Formula	Space group	Theory	Remark	Excess of the least direct gap over the band gap by DD-r2SCANH [eV]
KScMo2O8	P-3m1	DD-r²SCANH with spin-orbit coupling	-	0.00
Rb2TeSe2	Cmc21	DD-r²SCANH with spin-orbit coupling	-	0.07
CuGaSe4Sn	I-4	DD-r²SCANH with spin-orbit coupling	-	0.00
dolomite-type B2BaO6Sn	-	DD-r²SCANH with spin-orbit coupling	-	0.28
Br2Cl2IK	I4cm	DD-r²SCANH with spin-orbit coupling	-	0.02
MgSe2Sn	R-3m	DD-r²SCANH with spin-orbit coupling	-	0.26
cubic double perovskite AlNbO6Sr2	-	DD-r²SCANH with spin-orbit coupling	-	0.00
PbBi2Ta2O9	I4/mmm	DD-r²SCANH with spin-orbit coupling	-	1.08
alpha-Cd3O6Te	-	DD-r²SCANH with spin-orbit coupling	-	0.00
wurtsalt N2ZnZr	-	DD-r²SCANH with spin-orbit coupling	-	0.70
S3SeSiSr2	P2_1	DD-r²SCANH with spin-orbit coupling	-	0.04
O10P2TiW	P4/n	DD-r²SCANH with spin-orbit coupling	-	0.16
CaCH	C2/m	DD-r²SCANH	-	1.37
Al2As2Cs2O7	Imm2	DD-r²SCANH with spin-orbit coupling	-	0.11
Br3La2N	Ibam	DD-r²SCANH with spin-orbit coupling	-	0.08
H6LaNaRu	F-43m	DD-r²SCANH with spin-orbit coupling	-	0.18
CsNO2	Amm2	DD-r²SCANH with spin-orbit coupling	-	0.51
CaS4Sc2	Cmcm	DD-r²SCANH	-	0.50
F6PbSn	R-3	DD-r²SCANH with spin-orbit coupling	-	0.41
LiRaBr3	Pm-3m	DD-r²SCANH with spin-orbit coupling	-	0.00
Ca5I12Na2	C2/m	DD-r²SCANH with spin-orbit coupling	-	0.00
GeP4Si5	Imm2	DD-r²SCANH with spin-orbit coupling	-	0.00
double perovskite AgAsCl6Cs2	Fm-3m	DD-r²SCANH with spin-orbit coupling	-	1.15
SmAl3(BO3)4	R32	DD-r²SCANH	4f levels left out	0.08